First-principles data

Compound  System  Functional  Remark  Result
bare W(110)  surface W atom (bonded to 10 W, and to N of the adsorbate; 0.2 Å above the adsorbate-free surface's top heavy atom) beside intact adsorbed HfCp(NMe2)3, coverage 0.88 per nm²  RPBE ΔSCF on r²SCAN+rVV10 geometries  its lab check passed, but had no case like this; partly dissociated, with a bond stretched by over 18%  W 4f7/2 binding energy (referenced to the Fermi level, calibrated to one measured line) 31.29 eV; ΔBE(W 4f7/2) vs. the substrate peak -0.10 eV
orthorhombic-phase Hf0.5Zr0.5O2 layer contacted on both sides by W(001), with oxygen added at 6.0 atoms nm⁻²  W atom (bonded to 2 O at 2.08 to 2.11 Å and 8 W at 2.74 to 3.40 Å; 2.4 Å from the defect's centre; in the electrode's outer plane that the polarization points towards) at an O vacancy (2.1 Å into the orthorhombic Hf0.5Zr0.5O2 from the electrode's outer plane that the polarization points towards) in a stack  LAK ΔSCF on r²SCAN geometries  atoms' shifts narrowly missed their lab check; one small model of the interface; the stack has a lower, rebuilt form  W 4f7/2 BE (vs. EF, calibrated to one measured line) 31.44 eV; W 4f core-level shift (CLS) referenced to the mean binding energy within the electrode in the absence of the defect 0.40 eV
adsorbate-free Al (111) facet  W atom (in C5O5W; bonded to 5 C, and to 3 Al of the surface) of the adsorbed product of the step W(CO)6 → W(CO)5* + CO*, coverage 0.91 × 10¹⁴ cm⁻²  RPBE ΔSCF on r²SCAN+rVV10 geometries  its lab check passed, but had no case like this; its calibration, in a metal, may not carry over; the product may have lower forms; less sure for a transition metal in a compound  W 4f7/2 binding energy (referenced to the Fermi level, calibrated to one measured line) 31.70 eV